compound; symmetry; method; hole mass (in the ab plane) [m_e]; hole mass (along c) [m_e]
KGeIO6; P312; r2SCAN meta-GGA; 16; 35